Computed values

We ran DD-RSH-CAM on Ca<sub>Si</sub> in zircon-type ZrSiO<sub>4</sub> (remark: this charge state isn't settled) and found that its shortest Ca–O bond length, q = 0 is 2.07 Å, its Ca displacement from the ideal lattice site, charge state 0 is 0.66 Å, its shortest Ca–O bond length, q = -2 is 2.02 Å and its Ca displacement from the ideal lattice site, charge state -2 is 0.06 Å.

We ran binary-encounter-Bethe (BEB) theory on G0W0 levels//ωB97X-D3(BJ) on gaseous RuEt (name: ethylruthenium) (remark: not checked against measurements; a species has a lower, rearranged form) and found that its peak electron-impact TICS is 14.9 Å² and its electron energy at the ionization cross section maximum is 66 eV.

When Zr<sub>La</sub> in rhombohedral lanthanum aluminate is calculated with DFT-HSE06 (remark: this method missed its lab check on levels), the photoluminescence linewidth at 300 K for recombination of a valence-band hole with the defect in charge state 0 is 0.69 eV.

When a substitutional H on an O site in amorphous indium gallium oxide (In/Ga = 1/5) is calculated with HISS (remark: a learned potential made the glass; not checked against measurements), the reaction energy per H for filling the vacancy with H from H<sub>2</sub>(g), standard deviation over sites (q = +2 empty, q = +1 filled, E<sub>F</sub> at CBM) is 0.75 eV.

When Pca2₁ Hf<sub>0.5</sub>Zr<sub>0.5</sub>O<sub>2</sub> with Mg on 6.25% and Ta on 12.5% of the cation sites (fully relaxed at zero stress, one Hf<sub>13</sub>Zr<sub>13</sub>Ta<sub>4</sub>Mg<sub>2</sub>O<sub>64</sub> special quasirandom structure, uniform switching path that exchanges the polar and spacer layers) is calculated with r²SCAN+rVV10, the average displacement of the anions with respect to the cations is 0.551 Å and the effective charge per anion over the polarization reversal path is -1.97 e.

When an O atom (bonded to 3 In and 1 Zn; 3.36 Å from the defect) at an O vacancy with one H 2.8 Å away (charge -1; as H on metal; the missing O was bonded to 3 In; the metals nearest to the vacant site are In at 1.5 Å, In at 1.9 Å, In at 2.3 Å, In at 2.8 Å and In at 3.4 Å) in amorphous In-Zn oxide (In:Zn = 5:1) is calculated with HSE06 on r²SCAN geometries (remark: such values missed their lab check; a learned potential made the glass; metals trap two of the electrons, and in HSE06 such forms are almost never as stable as charge +1; the sign means little, as η is near 1), the oxygen-17 quadrupolar coupling C_Q is -2.31 MHz.

When Mn<sub>i</sub> migration in rutile tin dioxide [No. 136] (path: the lowest for long-range travel along one line, charge +2) is calculated with DD-r²SCAN (remark: the supercell may bias an open shell's anisotropy; not checked against measurements), the ∂E<sub>m</sub>/∂ε<sub>biax</sub> in the (001) plane, tensile strain positive is -8 meV/% and the strain coefficient of the migration energy under uniaxial tension along [100] is -2 meV/%.

We ran DFT-HSE06 on Ti<sub>Hf</sub>–Al<sub>Hf</sub> in monoclinic hafnium oxide [No. 14] (charge 0, spin 1/2, about C1 symmetry, nucleus: Hf with 7 O at 2.02 to 2.26 Å, 2.26 Å from the atom with the most spin) (remark: a lower, rearranged state exists; the isotropic part lacks core polarization) and found that its ¹⁷⁷Hf principal hyperfine coupling constant (smallest in magnitude) is -15.7 MHz, its ¹⁷⁷Hf A-tensor eigenvalue of intermediate magnitude is -16.2 MHz and its principal component of A(¹⁷⁷Hf) with the largest absolute value is -18.5 MHz.

We ran r²SCAN+rVV10 on the m-WO<sub>3</sub>(001)-supported Co_2 cluster (bare support) (lowest-energy non-flat-lying structure) (remark: an atom lies within the surface) and found that its min. d(Co–Co), intracluster is 2.41 Å, its d<sub>min</sub> to surface O is 1.85 Å, its cluster charge by Bader (QTAIM) partitioning is 1.95 e, its cluster net spin magnetic moment from Hirshfeld analysis is 3.0 μ_B and its energy to detach the cluster from the support with its shape held frozen (positive if bound) is 5.49 eV.

We ran optB86b-vdW on r²SCAN geometries on vacancy-assisted Re migration in hexagonal Ti<sub>2</sub>AlN [No. 194] (on the Al sublattice, in a pair with one Al vacancy) (remark: the same calculation in r2SCAN missed its lab check; diffusion in real samples may be far faster) and found that its activation energy of diffusion with equilibrium vacancies, referenced to bulk Al is 4.14 eV.

We ran RPBE//r²SCAN+rVV10 on the reaction Sn* + 4 F* + 4 HI(g) → Sn vacancy + SnI4(g) + 4 HF(g) at a top Sn atom (originally bonded to 6 F) on SnF<sub>4</sub>(001) (surface unit cell of 1.65 nm²) (remark: r2SCAN+rVV10 missed its lab check on which materials etch) and found that its energy change of the overall reaction per etched atom is -0.96 eV.

When Sn on Se's site in Zn4SeS3 [P-43m] (an ordered alloy) is calculated with DD-RSH-CAM, the shortest Sn–S bond length, q = +4 is 2.53 Å, the Sn displacement from the ideal lattice site, charge state +4 is 1.70 Å, the shortest Sn–Zn bond length, q = +1 is 2.72 Å, the Sn displacement from the ideal lattice site, charge state +1 is 0.00 Å, the shortest Sn–Zn bond length, q = 0 is 2.58 Å and the Sn displacement from the ideal lattice site, charge state 0 is 0.02 Å.

We ran DFT-r2SCAN on a Ga atom (bonded to 4 O at 1.83 to 1.91 Å) in amorphous phase of In-Ga-Zn-O with 3:2:1 cation stoichiometry (defect-free quenched configuration #4) (remark: such values missed their lab check; a learned potential made the glass) and found that its ⁷¹Ga C_Q is 25.6 MHz and its electric field gradient asymmetry parameter is 0.27.

We ran DFT-r2SCAN on lithium impurity atoms dissolved in hexagonal molybdenum phosphide [No. 187] (chemical potentials bounded by the elemental phases or spontaneous vacancy formation, competing compounds not considered) (remark: this method missed its lab check; this route is in doubt) and found that its equilibrium activation energy Q for diffusion via Mo vacancies in the Mo-rich limit, measured from its lowest-energy site is 6.03 eV and its equilibrium E<sub>a</sub> for Mo-vacancy-assisted diffusion from the ground-state site, P-rich is 4.61 eV.

We ran PBEsol on r²SCAN geometries on one impact of a neutral 50 eV Ar atom on bare Ru(0001) (incident along the normal, on a line that passes 1.49 Å from Ru at the top and 1.54 Å from Ru at the top, slab at 0 K, at the moment of the greatest force on the projectile) (remark: not checked against measurements; one trajectory, not a mean) and found that its P.E. w.r.t. the resting slab and a non-interacting projectile is 20.11 eV.

When an O atom (bonded to 2 Ga and 2 Zn; 3.42 Å from the defect) at interstitial H (charge +1; as a hydroxyl; nearest metals Zn at 2.3 Å, Ga at 2.5 Å, Ga at 2.6 Å, Zn at 2.7 Å and Ga at 3.1 Å) in amorphous phase of In-Ga-Zn-O with 1:3:6 cation stoichiometry is calculated with LAK on r²SCAN geometries (remark: such values missed their lab check; a learned potential made the glass), the oxygen-17 quadrupolar coupling C_Q is -2.18 MHz.

We ran r²SCAN on r²SCAN+rVV10 geometries on an F atom (bonded to 3 La of the surface; F-surface La 2.38 to 2.65 Å) of reacted hexafluorobutadiene (split into 3 × F (on La) and C4F3 (on La and O)) on bare hexagonal La2O3(0001) (coverage 0.83 per nm²) (remark: other products may be lower) and found that its ground-state q<sub>Bader</sub>(F) is -0.83 e.

When TS1 in water for the NH<sub>2</sub>O⁻ ion breaking the Si-C linkage of Si(OH)F<sub>2</sub>-CH<sub>3</sub> (cluster model for a low-k organosilicate dielectric) (3 further explicit waters, etchant at 1 mol/L, associative path; at this point: 2 Si-O bonds form and H transfer) is calculated with ωB97M-V/SMD//B3LYP-D4, the Wiberg bond order between the central Si and the leaving C is 0.75, the intrinsic atomic orbital (IAO) charge on the Si center is 1.83 e and the IAO partial charge of the leaving carbon atom is -0.93 e.

We ran PBEsol ΔSCF on r²SCAN+rVV10 geometries on an N atom (in CH3N; bonded to C, and to 3 Cu of the surface) of the adsorbed product of the step NMe2* → NMe* + CH3* (earlier: NMe2 is adsorbed alone) on bare Cu(111) (coverage 1.14 per nm²) (remark: its lab check passed, but had no case like this; the product may have lower forms) and found that its N 1s BE (vs. E<sub>F</sub>, one-point calibration to experiment) is 396.82 eV.

When B on Si's site near the interface of pseudomorphic Si0.75Ge0.25 on Si(001) (2.0 Å into the Si from interface 1, at a site bonded to 4 Si, Fermi level at the VBM of Si0.75Ge0.25, against α-rhombohedral B and Si) is calculated with DFT-r2SCAN (remark: one site in one model; not checked against measurements), the formation energy (q = -1) is 0.71 eV.

We ran PBE0-D3(BJ)//ωB97X-D3(BJ) on the gas-phase dissociative electron attachment e⁻ + CrCp(NH2) → Cr(NH2)⁻ + Cp (remark: not checked against measurements) and found that its thermochemical threshold E<sub>th</sub>(0 K) is 2.95 eV.

When Cr<sub>Ti</sub> in antiferrodistortive strontium titanate (net magnetization 0 μB (q = +2), 1 μB (q = +1)) is calculated with DD-r²SCAN (remark: the same atoms are lower as another defect; a lower electronic state was found; depends on the cell's size; may include a distortion of the host itself; such values missed their lab check), the reorganisation energy λ for q = +2, starting at the q = +1 equilibrium geometry is 0.95 eV, the HR factor, q = +2, starting at the q = +1 geometry is 20, the effective harmonic phonon energy of the q = +2 potential energy curve in the +2/+1 configuration coordinate diagram is 39 meV, the reorganisation energy λ for q = +1, starting at the q = +2 equilibrium geometry is 0.99 eV, the HR factor, q = +1, starting at the q = +2 geometry is 22 and the effective harmonic phonon energy of the q = +1 potential energy curve in the +2/+1 configuration coordinate diagram is 36 meV.

When Zr<sub>Pb</sub> in B1 lead sulfide is calculated with r²SCAN+rVV10 with HSE06 band edges (remark: a further charge may be stable; this method missed its lab check), the highest stable charge state is 2 e and the minimum stable charge q<sub>min</sub> is 0.00 e.

We ran r²SCAN molecular dynamics on the recoil ejection of W from the surface of initially clean W(110) with 7.1 H atoms added per nm² (0 K, 0.85 nm² cell, one trajectory: W kicked outward along the normal with 11.34 eV, 10 W-W and 3 W-H bonds to the surface, 1.07 Å below the topmost atom) and found that its highest force resisting the escape of W from the surface is 3.99 eV/Å, its height gained by the tungsten atom at the force maximum is 1.84 Å, its zenith angle of the direction of travel as the ejected W clears the surface is 24 degrees, its kinetic energy of W parallel to the surface at the moment of escape is 0.13 eV, its slab KE as W clears the surface is 0.44 eV and its maximum slab-atom displacement d<sub>max</sub> as the W clears the surface is 0.42 Å.

We ran HSE06-D3(BJ)//r²SCAN+rVV10 on the etch step (*NH)2(*O)SiF + HF(g) + H2O(g) → (*NH)2SiF2 + *OH + H2O(g) (HF breaking the Si-O back bond, with H2O as the proton's relay) on a-Si<sub>2</sub>N<sub>2</sub>O (1.7 NH<sub>2</sub> nm⁻², 3.4 OH nm⁻², 3.4 NH nm⁻²) (site: Si, initial bonds (Å): F 1.59, O 1.64, N 1.69, N 1.71, bond broken: 1.64 Å, cell area: 1.18 nm²) (remark: not checked against measurements; a proton is already shared or passed in the adsorbed state; one patch of a glass that a learned potential made; one site of one small amorphous model; the surface is metastable, as it has a lower form) and found that its coadsorption energy E<sub>coads</sub> of both reactant molecules (negative = bound) is -1.49 eV.

We ran RPBE//rev-vdW-DF2 on the reaction Sc(MeCp)3* → Sc(cyclo[C(CH2)CHCHCHCH])(MeCp)2* + H* on Al/Sc-terminated Al3Sc(111) precovered with 2.5 CH3CH(CH2)CH3 per nm² (2.03 nm² surface supercell) (remark: the surface itself rearranges; the layer rearranges into a higher form than its reference, and a lower one may exist; the reactant is unbound in this method, so this means little) and found that its activation energy from the adsorbed reactant is 1.90 eV.

When a Ga atom (bonded to 5 O; 2.75 Å from the defect) at an O vacancy with one H 3.2 Å away (charge -1; as H on metal; the missing O was bonded to 1 In, 1 Ga and 2 Zn; the metals nearest to the vacant site are Ga at 1.5 Å, In at 1.9 Å, Zn at 2.2 Å, In at 3.0 Å and In at 3.6 Å) in amorphous phase of In-Ga-Zn-O with 2:1:2 cation stoichiometry is calculated with DFT-r2SCAN (remark: such values missed their lab check; a learned potential made the glass; metals trap two of the electrons, and in HSE06 such forms are almost never as stable as charge +1), the ⁷¹Ga C_Q is 23.5 MHz and the electric field gradient asymmetry parameter is 0.48.

When (111) cleavage through a layer of substitutional Ag on Ir sites in cubic iridium [No. 225] (3.91 Ag atoms/nm² (1 per 4 primitive surface cells), charge-neutral supercell, cleaved between atomic layers 2.22 Å apart) is calculated with DFT-r2SCAN (remark: not checked against measurements), the relaxed W<sub>sep</sub> (total for the two surfaces) is 4.29 J/m².

We ran r²SCAN+rVV10 on the band of the Al-O stretch of OH bonded to two Al and Hf (the higher in wavenumber of 2 such; one mode per cell) at the reacting site after the step O-H* + O-HfCl3* → (O)2HfCl2* + HCl (earlier: HfCl4 binds at O-H and loses Cl as HCl) on hydroxylated α-Al2O3(0001), with 15.3 bridging OH per nm² (1.4 nm² cell) (remark: such values missed their lab check in r2SCAN+rVV10; the product may have lower forms; less sure, as it couples to atoms that were held) and found that its wave number (harmonic) is 693 cm-1.

We ran DFT-HSE06 on N<sub>O</sub>–Hf<sub>In</sub> in c-indium oxide (global-minimum configuration found for each charge state) (remark: the pair may not be bound; not checked against measurements) and found that its ΔE<sub>form</sub> at ε<sub>vol</sub> = -1.5% (hydrostatic), q = +2, E<sub>F</sub> at VBM is 61 meV, its ΔE<sub>form</sub> at ε<sub>vol</sub> = +1.5% (hydrostatic), q = +2, E<sub>F</sub> at VBM is -60 meV, its formation energy relative to the unstrained crystal at -2% biaxial strain in the (001) plane, most stable orientation, defect charge +2, Fermi energy at the valence band edge is -22 meV, its formation energy relative to the unstrained crystal at +2% biaxial strain in the (001) plane, most stable orientation, defect charge +2, Fermi energy at the valence band edge is -148 meV, its formation enthalpy change of the defect in charge state +2 with uniaxial loading along [110] to -1% strain, preferred orientation, Fermi energy at the valence-band edge is -30 meV and its formation enthalpy change of the defect in charge state +2 with uniaxial loading along [110] to +1% strain, preferred orientation, Fermi energy at the valence-band edge is -41 meV.

When the reaction H(surface) + 1/2 Cl2(g) → Cl(surface) + 1/2 H2(g) on 4H-SiC(0001) surface with every top-layer Si capped by one H, after 3.1 H per nm² are exchanged for Cl (surface unit cell of 0.98 nm²) is calculated with HSE06//r²SCAN+rVV10 (remark: r2SCAN+rVV10 missed its lab check on metals; on the hexagonally stacked one of this polytype's two terraces), the mean ΔE<sub>rxn</sub> from zero up to this coverage is -1.70 eV.

We ran r²SCAN-D4/SMD//B3LYP-D4 on the NH<sub>2</sub>OH + SiH<sub>4</sub> reaction yielding SiH<sub>3</sub>(ONH<sub>2</sub>) + H<sub>2</sub> in water (un-ionized molecules at 1 M in pure water, without explicit solvation) (remark: checked against only a few measurements) and found that its Δ<sub>r</sub>G(25 °C) is -49.7 kJ/mol.